Computed values

## a-HfO2 slab with 6.7 surface OH per nm², tetrakis(dimethylamido)hafnium adsorbed on a full inhibitor layer of hexafluoroacetylacetone (enol) (bound by Hhfac + OH* → C5HO2F6* + H2O; 2.5 per nm²), 1.19 nm² cell
r²SCAN+rVV10 results
remark: not checked against measurements; one patch of a glass that a learned potential made
molecular adsorption energy (negative if bound): -0.68 eV

## alpha-quartz silica (P3221, trigonal), Ag replacing Si (AgSi), charge -1, atom: Si with 4 O at 1.59 to 1.64 Å, 3.3 Å from the defect
HSE06 ΔSCF on r²SCAN geometries results
remark: such values missed their lab check; the frozen core may make Si's shifts 10 to 20% too large
Si 2p XPS chemical shift relative to the defect-free host: -1.52 eV

## gaseous BiF⁻, doublet, anion of: bismuth monofluoride
ωB97X-D3(BJ) results
Hirshfeld charge of the bismuth atom: -0.58 e
Hirshfeld charge of the fluorine atom: -0.42 e
Hirshfeld spin density on Bi: 0.96
Hirshfeld spin density on F: 0.04

## amorphous Si3N4 with surface densities of 4.3 NH2 and 4.3 NH per nm², reaction N-H* + MoOF4 → N-MoOF3* + HF, 1.16 nm² cell
r²SCAN+rVV10 results
remark: this method missed its lab check on barriers; an electron probably moves on adsorption; its edge-sharing tetrahedra may be unusually reactive; one patch of a glass that a learned potential made; the slab has a lower form
activation energy Ea referenced to the adsorbed state: 0.87 eV